DFT results

Q: What does ωB97M-V//ωB97X-D3(BJ) give for the unimolecular gas-phase decomposition of GaF₃(C₂H₄) to GaF₃ + C₂H₄ (remark: not checked against measurements)?
A: The BDE at 0 K is 0.72 eV.

Task: estimate the ωB97M-V//ωB97X-D3(BJ) result for the gas-phase dissociation Hguan → (CH3)2NC(NH)NCH(CH3)2 + iPr (parent molecule: N,N'-diisopropyl-N'',N''-dimethylguanidine) (remark: not checked against measurements).
Answer: BDE at 0 K 3.33 eV

Task: estimate the r2SCAN-D4//ωB97X-D3(BJ) result for the gas-phase dissociation GeMe3(CF3) → GeMe2(CF3) + CH3 (remark: not checked against measurements).
Answer: BDE at 0 K 3.21 eV

Q: What does B2GP-PLYP-D3(BJ)//ωB97X-D3(BJ) give for the gas-phase dissociation TiMe → Ti + CH3 (remark: not checked against measurements; a ground state's spin is unsure)?
A: The BDE at 0 K is 1.99 eV.

Task: estimate the PBE0-D3(BJ)//ωB97X-D3(BJ) result for the Sn–H bond in gas-phase SnH (remark: not checked against measurements; an atom's spin-orbit lowering may be too small).
Answer: BDE at 0 K 2.47 eV

Task: estimate the r2SCAN-D4//ωB97X-D3(BJ) result for the gas-phase dissociation Al(O)H → AlO + H (remark: not checked against measurements).
Answer: BDE at 0 K 2.96 eV

Q: What does B2GP-PLYP-D3(BJ)//ωB97X-D3(BJ) give for the gas-phase dissociation GeMe2(vinyl) → GeMe(vinyl) + CH3 (remark: not checked against measurements)?
A: The BDE at 0 K is 1.96 eV.

Task: estimate the r2SCAN-D4//ωB97X-D3(BJ) result for the gas-phase dissociation ZnCl(NEtMe) → Zn(NEtMe) + Cl (remark: not checked against measurements).
Answer: BDE at 0 K 4.59 eV

Task: estimate the r2SCAN-D4//ωB97X-D3(BJ) result for the reaction CH₂SiH₃(g) → SiH₃CH(g) + H(g) (parent molecule: silylmethyl radical) (remark: not checked against measurements).
Answer: BDE at 0 K 4.32 eV

Q: What does B2GP-PLYP-D3(BJ)//ωB97X-D3(BJ) give for the reaction SnF₄(C₂H₄)(g) → SnF₃(C₂H₄)(g) + F(g) (remark: not checked against measurements)?
A: The BDE at 0 K is 4.49 eV.

Task: estimate the B2GP-PLYP-D3(BJ)//ωB97X-D3(BJ) result for the unimolecular gas-phase decomposition of Fe(NO)₂ to Fe(NO) + NO (remark: not checked against measurements; a ground state's spin is unsure).
Answer: BDE at 0 K 2.15 eV

Task: estimate the B2GP-PLYP-D3(BJ)//ωB97X-D3(BJ) result for the reaction TeO₂(OH)₂(g) → TeO(OH)₂(g) + O(g) (remark: not checked against measurements).
Answer: BDE at 0 K 2.06 eV

Q: What does r2SCAN-D4//ωB97X-D3(BJ) give for the gas-phase dissociation MoO2(NMe2)2 → MoO(NMe2)2 + O (remark: not checked against measurements)?
A: The BDE at 0 K is 7.06 eV.

Task: estimate the B2GP-PLYP-D3(BJ)//ωB97X-D3(BJ) result for the gas-phase dissociation n-Si4H10 → SiH3SiH2SiH2SiH2 + H (parent molecule: tetrasilane) (remark: not checked against measurements).
Answer: BDE at 0 K 3.66 eV

Task: estimate the PBE0-D3(BJ)//ωB97X-D3(BJ) result for the gas-phase dissociation NbO(OMe) → NbO + OCH3 (remark: not checked against measurements).
Answer: BDE at 0 K 3.97 eV

Task: estimate the r2SCAN-D4//ωB97X-D3(BJ) result for the gas-phase dissociation BMe(NH2)2 → BMe(NH2) + NH2 (remark: not checked against measurements).
Answer: BDE at 0 K 5.12 eV

Q: What does PBE0-D3(BJ)//ωB97X-D3(BJ) give for the reaction TiCl₃Br(g) → TiCl₂Br(g) + Cl(g) (remark: not checked against measurements)?
A: The BDE at 0 K is 3.80 eV.

Task: estimate the r2SCAN-D4//ωB97X-D3(BJ) result for the gas-phase dissociation Zr(NMe2) → Zr + NMe2 (remark: not checked against measurements; a ground state's spin is unsure; an atom's spin-orbit lowering may be too small).
Answer: BDE at 0 K 3.41 eV

Task: estimate the r2SCAN-D4//ωB97X-D3(BJ) result for the gas-phase dissociation Cu(acac) → Cu + acac (acac: acetylacetonato) (remark: not checked against measurements).
Answer: BDE at 0 K 3.47 eV

Task: estimate the r2SCAN-D4//ωB97X-D3(BJ) result for the gas-phase dissociation ZrCl2 → ZrCl + Cl (remark: not checked against measurements; a ground state's spin is unsure).
Answer: BDE at 0 K 5.29 eV

Q: What does B2GP-PLYP-D3(BJ)//ωB97X-D3(BJ) give for the gas-phase dissociation Se(NH2)(NEtMe) → Se(NH2) + NEtMe (remark: not checked against measurements)?
A: The BDE at 0 K is 1.91 eV.

Q: What does PBE0-D3(BJ)//ωB97X-D3(BJ) give for the reaction TiClBr₂(g) → TiClBr(g) + Br(g) (remark: not checked against measurements)?
A: The BDE at 0 K is 3.79 eV.

Task: estimate the ωB97M-V//ωB97X-D3(BJ) result for the gas-phase dissociation ScH(NHMe)2 → ScH(NHMe) + NHMe (remark: not checked against measurements).
Answer: BDE at 0 K 4.07 eV

Task: estimate the B2GP-PLYP-D3(BJ)//ωB97X-D3(BJ) result for the reaction NbF₅(NH₃)(g) → NbF₄(NH₃)(g) + F(g) (remark: not checked against measurements).
Answer: BDE at 0 K 5.47 eV

Task: estimate the PBE0-D3(BJ)//ωB97X-D3(BJ) result for the gas-phase dissociation SiHFBr → SiFBr + H (remark: not checked against measurements).
Answer: BDE at 0 K 1.96 eV

Q: What does PBE0-D3(BJ)//ωB97X-D3(BJ) give for the gas-phase dissociation CF3CF=CH2 → CH2CFCF2 + F (parent molecule: 2,3,3,3-tetrafluoropropene) (remark: not checked against measurements)?
A: The BDE at 0 K is 4.76 eV.

Q: What does r2SCAN-D4//ωB97X-D3(BJ) give for the reaction GaHF(g) → GaH(g) + F(g) (remark: not checked against measurements)?
A: The BDE at 0 K is 4.26 eV.

Q: What does PBE0-D3(BJ)//ωB97X-D3(BJ) give for the reaction Ge(O)H(g) → GeH(g) + O(g) (remark: not checked against measurements)?
A: The BDE at 0 K is 4.47 eV.

Q: What does PBE0-D3(BJ)//ωB97X-D3(BJ) give for the gas-phase dissociation MoO2(acac) → MoO2 + acac (acac: acetylacetonato) (remark: not checked against measurements)?
A: The BDE at 0 K is 5.17 eV.

Task: estimate the ωB97M-V//ωB97X-D3(BJ) result for the gas-phase dissociation GaMe(OH)2 → Ga(OH)2 + CH3 (remark: not checked against measurements).
Answer: BDE at 0 K 3.25 eV

Q: What does ωB97M-V//ωB97X-D3(BJ) give for the gas-phase dissociation TaEtCl2 → TaCl2 + C2H5 (remark: not checked against measurements; a ground state's spin is unsure)?
A: The BDE at 0 K is 2.92 eV.

Task: estimate the CCSD(T)//ωB97X-D3(BJ) result for the gas-phase dissociation HNEt2 → CH3CH2NHCH2CH2 + H (parent molecule: diethylamine) (remark: not checked against measurements).
Answer: BDE at 0 K 4.31 eV